{"compound": "a-InGaZnO₄ obtained at a quenching rate of 270 K ps⁻¹", "system": "O atom (bonded to 2 In, 1 Ga and 1 Zn; 2.82 Å from the defect) at an O vacancy holding two H (charge +2; as one H on metal and a hydroxyl; the missing O was bonded to 2 Ga and 1 Zn; nearest metals Ga at 1.8 Å, Zn at 1.9 Å, Ga at 2.4 Å, In at 2.8 Å and Zn at 3.6 Å)", "method": "r2SCAN", "remark": "such values missed their lab check; a learned potential made the glass; includes a lasting rearrangement of the glass", "¹⁷O quadrupole coupling constant (C_Q) [MHz]": 2.25, "electric field gradient asymmetry parameter": 0.06}